DFT results

An Au atom occupying a Ga lattice site in zinc-blende GaAs [F-43m] (q = -2) was studied in HSE06 (remark: from a small supercell, whose images affect the defect strongly), where its direction-independent on-site spring constant k of gold equals 6.3 eV/Å².